Calculated properties

r2SCAN+rVV10 shifted to the HSE06 gap run on C3H6N6O (P2_1/c) finished: n at 589 nm along the indicatrix axis 45° from the crystallographic c axis = 1.60, b-axis refractive index at 589 nm = 1.74, RI at 589 nm (vibration direction 30° from a) = 1.86
r2SCAN shifted to the HSE06 gap run on Cs3Mg2HgF9 (P-3m1) finished: refractive index extrapolated to infinite wavelength = 1.58, optical permittivity ε_opt = 2.49, real part of the complex refractive index at 589 nm = 1.59, long-wavelength refractive-index anisotropy = 0.001, birefringence at a wavelength of 589 nm = 0.001, reciprocal dispersive power = 68